Calculated properties

compound  symmetry  case  method  result
glaserite-type Ru<sub>2</sub>NaRb<sub>3</sub>O<sub>8</sub>  -  neutral Rb self-interstitial, 28 atoms per supercell  DFT (PBEsol)  net spin magnetic moment per cell 7 μ_B; maximum local spin moment 0.824 μ_B
monoclinic InAgMgS<sub>3</sub>  No. 8  -  HSE06 hybrid DFT  computed electronic band gap 1.8 eV
monoclinic MoTiS<sub>4</sub>  No. 8  ultrathin sheet, 1-layer  BEEF-vdW  electron affinity χ 6.3 eV
orthorhombic Pd<sub>2</sub>Sc<sub>2</sub>Ge<sub>3</sub>  No. 63  -  HSE06 hybrid DFT  DOS within ~0.4 eV of E<sub>F</sub> 0.361 states/eV per atom